transition-state theory on HSE06-D3(BJ)//r²SCAN+rVV10 with a ωB97M-V cluster correction predicts that the reaction O-H* + Ge2H6 → O-GeH3* + GeH4 (first ligand exchange; GeH3 = germyl) on α-cristobalite SiO2(101) at a hydroxyl coverage of 4.9 nm⁻² (one OH per silanol Si) (1.63 nm² surface cell) (remark: r2SCAN+rVV10 missed its lab check on barriers) has a log10 of the first-order rate constant in s⁻¹ for barrier crossing from the adsorbed state at 300 °C of -6.0 and a log10 of the first-order rate constant in s⁻¹ for barrier crossing from the adsorbed state at 400 °C of -3.4. r²SCAN with HSE06 band edges gives substitutional Si on the O site in alpha-Ga2O3 in R-3c, No. 167 (remark: an unsure finite-size correction; the host's gap may be too narrow; the carriers probably lie mostly on the host's atoms) an ε(4+/6+) − Ev of 2.23 eV and an Ec − ε(4+/6+) of 2.41 eV. r2SCAN gives a single N atom inserted into amorphous Ti35Al15N50 (mean over configurations, highest saddle point along the easiest infinite (percolating) pathway) (remark: a learned potential made the glass) a dNN of N of 1.85 Å and a coordination number of N of 3.7. PBEsol on HSE06 geometries gives the complex formed by substitutional Zr on the Hf site and substitutional Ti on the Hf site in m-HfO2 (charge -1, spin 1/2, about C1 symmetry, nucleus: Zr with 7 O at 2.03 to 2.29 Å, part of the defect, 3.85 Å from the atom with the most spin) (remark: hardly checked against measurements for such a metal; the isotropic part lacks core polarization) a ⁹¹Zr anisotropic hyperfine coupling constant b (A∥ = a + 2b) of -0.45 MHz. r2SCAN gives Cu_i in the interfacial region of Si4O5N2 on Si(001) (0.0 Å into the Si from interface 2, bonded to 1 H + 1 N + 1 O + 2 Si at charge +1) (remark: one site in one model; shallow levels aren't counted) an equilibrium charge state for any Fermi level position in the Si gap of 1 e. r²SCAN+rVV10 gives the etch step *Al + *NH + HF(g) + NH3(g) → *Al-F + *NH-H + NH3(g) (HF splitting its H-F bond over Al and NH, with NH3 as the proton's relay) on (10-10)-oriented AlN with one Al–NH2 bond per surface Al and one N–H bond per surface N (0.93 nm² supercell) (remark: other bonds change too; the saddle covers only a later part of the step) a zero-point correction to the activation barrier (from an intermediate) of 0.00 eV and a ZPE correction to ETS (referenced to the separated reactants) of 0.13 eV. HSE06 gives interstitial H near the interface of pseudomorphic Al0.5Ga0.5N on GaN(0001) (6.3 Å into the Al0.5Ga0.5N from interface 1, the Ga face, (0001), of GaN against Al0.5Ga0.5N, bonded to 1 Ga + 1 N at charge +1, bonded to 2 Al + 1 Ga at charge -1) (remark: one site in one model; one charge is only metastable; the H stays a proton, with its electrons on the stack's own atoms; this method missed its lab check; includes rebonding) a vertical charge transition level above the GaN VBM (charge 0 → +1) of 2.48 eV, a structural relaxation energy after vertical charging, q = 0 to q = +1 of 1.20 eV and a mass-weighted displacement ΔQ between charge states +1 and 0 of 7.1 amu^½ Å. r2SCAN predicts that a Ga atom (bonded to 6 O at 1.90 to 2.29 Å) in a-In–Ga–Zn–O with cation ratio In:Ga:Zn = 1:2:1 (defect-free quenched configuration #8) (remark: such values missed their lab check; a learned potential made the glass) has a nuclear quadrupole coupling constant C_Q of ⁷¹Ga of 21.9 MHz and a ηQ of 0.48.